orthorhombic In2RhLa [No. 63] was studied in r²SCAN, where its elastic constant C11 equals 123 GPa, its elastic constant C12 equals 50.4 GPa, its elastic constant C13 equals 81.4 GPa, its elastic constant C22 equals 126 GPa, its elastic constant C23 equals 61.9 GPa and its elastic constant C33 equals 95.3 GPa.
Within r²SCAN, La2Co4Ge3P [P4mm] (remark: metallic, and in good metals electrons carry most of the heat) is found to have a Pugh's ratio B/G of 1.71, a longitudinal wave velocity of 5.09 km s⁻¹, a transverse sound velocity of 2.92 km s⁻¹, an average elastic wave velocity vm of 3.24 km s⁻¹, a Debye temperature TD of 377 K and a κph,min of 0.93 W/m·K.
Within r²SCAN, tetragonal Tc3Ta5 [No. 123] is found to have a cell volume per atom of 16.5 A^3/atom.
tetragonal CuNbSi2 [No. 129] was studied in r²SCAN, where its ε″ (interband, 0.5 eV) equals 10, its ε″ (interband, 0.75 eV) equals 19, its ε″ (interband, 1 eV) equals 26, its ε″ (interband, 1.25 eV) equals 24, its ε″ (interband, 1.5 eV) equals 19 and its ε″ (interband, 2 eV) equals 27.
Within r²SCAN, orthorhombic Pd3CoLa4 [No. 25] is found to have a n(La 5d) per atom summed over filled states of 2.2, a normalized first moment of the occupied La 5d projected density of states about EF of -2.01 eV, a n(La 4f) per atom summed over filled states of 0.2, a normalized first moment of the occupied La 4f projected density of states about EF of -1.93 eV, a n(Co 3d) per atom summed over filled states of 7.8 and a normalized first moment of the occupied Co 3d projected density of states about EF of -1.68 eV.
Within r²SCAN, triclinic GaFeLa4 [No. 2] is found to have a total magnetic moment per atom of 0.00 μB per atom.
Within r²SCAN+rVV10, tetragonal VFeSe2 [No. 115] is found to have a n(Fe 3d) per atom summed over filled states of 6.6, a normalized first moment of the occupied Fe 3d projected density of states about EF of -2.95 eV, a n(V 3d) per atom summed over filled states of 3.9, a normalized first moment of the occupied V 3d projected density of states about EF of -2.29 eV, a n(Se 4p) per atom summed over filled states of 4.5 and a normalized first moment of the occupied Se 4p projected density of states about EF of -3.81 eV.
Within r²SCAN, hexagonal NiTi3Zr3Sb2 [No. 189] is found to have a resistivity–mean free path product along the worst axis of 75.7 ×10⁻¹⁶ Ω m².
Within r²SCAN+rVV10, rhombohedral ScLa3Ba3Te8 [No. 166] is found to have a PDOS(EF) of barium 5d orbitals per eV per atom of Ba of 0.47, a PDOS(EF) of lanthanum 5d orbitals per eV per atom of La of 0.89, a PDOS(EF) of lanthanum 4f orbitals per eV per atom of La of 0.11, a PDOS(EF) of scandium 3d orbitals per eV per atom of Sc of 0.71, a PDOS(EF) of tellurium 5s orbitals per eV per atom of Te of 0.002 and a PDOS(EF) of tellurium 5p orbitals per eV per atom of Te of 0.044.
tetragonal Ra2TeSe2 [No. 139] was studied in r²SCAN+rVV10, where its theoretical energy band gap equals 1.61 eV.
Within r²SCAN, orthorhombic Sn2ScY [No. 26] is found to have a resistivity–mean free path product along the worst axis of 68.5 ×10⁻¹⁶ Ω m².
Within r²SCAN+rVV10, BaAgSbSe3 [P21/m] is found to have an electron DOS mass mde of 0.73 m_e, an effective density of states in the conduction band at 300 K of 1.5e+19 cm^-3, an energy separation to the next conduction band of 0.69 eV, a hole eff. mass of 1.3 m_e, a hole density-of-states effective mass of 2.4 m_e and an effective density of states in the valence band at 300 K of 9.4e+19 cm^-3.
orthorhombic VSO4F3 [No. 60] was studied in r²SCAN+rVV10, where its average Bader volume per V atom equals 6.1 Å^3, its average Bader volume per S atom equals 3.8 Å^3, its average Bader volume per O atom equals 15.9 Å^3 and its average Bader volume per F atom equals 14.8 Å^3.
orthorhombic La3BO3N2 [No. 62] was studied in r²SCAN with spin–orbit coupling, where its energy separation of the spin-split valence bands equals 0.00 meV, its spin-splitting coefficient αVB equals 0.00 eV Å, its spin splitting of the conduction band equals 0.00 meV and its SOC-induced spin-splitting parameter α (conduction band) equals 0.00 eV Å.
gamma-chlorpropamide (C10H13ClN2O3S) was studied in r²SCAN+rVV10, where its formation energy relative to the convex hull equals 232 meV/atom, its E_coh equals 4.62 eV atom⁻¹ and its calculated density equals 1.54 g/cc.
monoclinic SnCs2Te2Se [No. 12] was studied in r²SCAN+rVV10, where its Pugh's ratio B/G equals 2.11, its longitudinal wave velocity equals 2.01 km s⁻¹, its transverse sound velocity equals 1.09 km s⁻¹, its average elastic wave velocity vm equals 1.21 km s⁻¹, its Debye temperature TD equals 102 K and its κph,min equals 0.19 W/m·K.